formula, system, method, remark, "trap energy ET − EV for the +1/0 transition, with respect to the a-Al2O3 valence band [eV]", "thermodynamic transition level (+1/0), energy below the conduction band minimum of amorphous Al2O3 [eV]", "trap energy ET − EV for the +1/0 transition, with respect to the a-SiO2 valence band [eV]", "thermodynamic transition level (+1/0), energy below the conduction band minimum of amorphous SiO2 [eV]", "trap energy ET − EV for the 0/-1 transition, with respect to the a-Al2O3 valence band [eV]", "thermodynamic transition level (0/-1), energy below the conduction band minimum of amorphous Al2O3 [eV]"
H interstitial near the amorphous Al2O3/amorphous SiO2 interface, "amorphous SiO2 layer, 1.5 Å away from interface 2, bonded to 1 oxygen when the charge is +1 and to 1 aluminum when it is -1", hybrid DFT (HSE06), "one site in one model; a metastable level; the H stays a proton, with its electrons on the stack's own atoms; this method missed its lab check", 5.31, 0.13, 5.79, 1.68, 2.71, 2.73